Simulation summary

Formula  Space group  Case  Theory  Remark  Substitution energy E_sub [eV]
TiV2Co9  No. 123  Nb atom occupying a vanadium lattice site (Nb_V), 1 in 8  PET-OMAD-S (machine-learned potential)  -  0.24
CuAuO2  No. 98  Sn atom occupying an Au lattice site (Sn_Au), 1 in 8  PBEsol  -  -2.22
Pd13Al9  No. 164  Au atom occupying a Pd lattice site (Au_Pd) (site 1 of 4), 1 in 26  SCAN+rVV10  doubtful: it includes the strain energy of another functional's geometry  0.23
ScHfIrRh  No. 216  Ag atom occupying a Rh lattice site (Ag_Rh), 1 in 8  SOGGA  doubtful: it includes the strain energy of another functional's geometry  1.55
MgV2O4  No. 141  Ca atom occupying a Mg lattice site (Ca_Mg), 1 in 4  HSE06  not the ground state; doubtful: it includes the strain energy of another functional's geometry  -0.20
NiAg2CuO4  No. 10  Pt atom occupying a Ni lattice site (Pt_Ni), 1 in 4  vdW-DF  doubtful: it includes the strain energy of another functional's geometry  0.58
Cd3Hg3S4Te2  No. 156  Bi atom occupying a Te lattice site (Bi_Te) (site 1 of 2), 1 in 6  r²SCAN  -  1.26
hexagonal graphite (carbon)  -  substitutional Be atom (Be_C) (site 1 of 2), 1 in 48  PET-OMat-S (machine-learned potential)  doubtful: it includes the strain energy of another functional's geometry  4.99
Hf2Zr2Al3  No. 191  Nb atom occupying a Zr lattice site (Nb_Zr), 1 in 12  PET-MAD-S 1.6 (machine-learned potential)  -  0.66
ordered Ga0.8Al0.2As0.4Sb0.6  No. 8  Si atom occupying a Sb lattice site (Si_Sb) (site 3 of 3), 1 in 9  HSE06  -  1.23
HfAuIn  P-6m2  Mg substituting for In, 1 in 12  TM  doubtful: it includes the strain energy of another functional's geometry  0.53
La2Ir2Ni  No. 12  Pt atom occupying an Ir lattice site (Pt_Ir), 1 in 12  HSE06  doubtful: it includes the strain energy of another functional's geometry  -0.92
Sr4Au5Ge3  No. 8  Zn atom occupying an Au lattice site (Zn_Au) (site 4 of 5), 1 in 15  HSE06  -  0.52
LiBa2RuO6  No. 225  Ca atom occupying a Ba lattice site (Ca_Ba), 1 in 8  MS0  doubtful: it includes the strain energy of another functional's geometry  0.76
Cu2GeS2Se  No. 44  Zn atom occupying a Cu lattice site (Zn_Cu), 1 in 10  r2SCAN+rVV10  -  -0.21
Ti2Sn  No. 194  Y atom occupying a Sn lattice site (Y_Sn), 1 in 12  PET-OMAD-S (machine-learned potential)  -  2.87
Sr2CaNAs  Imma  S substituting for As, 1 in 6  r2SCAN+D3(BJ)  -  -0.25
cubic barium disilicide  -  Sr atom occupying a Ba lattice site (Sr_Ba), 1 in 8  PBEsol  -  0.07
Sr4As2Te  No. 141  Sn atom occupying an As lattice site (Sn_As), 1 in 8  LDA  doubtful: it includes the strain energy of another functional's geometry  2.31
ScIn7N8  C2/m  As substituting for N (site 1 of 4), 1 in 16  vdW-DF-cx  doubtful: it includes the strain energy of another functional's geometry  3.22
IrCoCu2Al6  No. 156  Au atom occupying an Ir lattice site (Au_Ir), 1 in 4  SevenNet-l3i5 (machine-learned potential)  -  1.41
GdAgCu4  No. 216  Mn atom occupying a Cu lattice site (Mn_Cu), 1 in 16  PBEsol  -  0.82
Rb3FeO3  No. 12  In atom occupying a Fe lattice site (In_Fe), 1 in 4  HSE06  -  1.07
Cd2Zn3S5  C2  Al substituting for Zn (site 2 of 2), 1 in 9  MACE-MPA-0 (machine-learned potential)  -  -0.33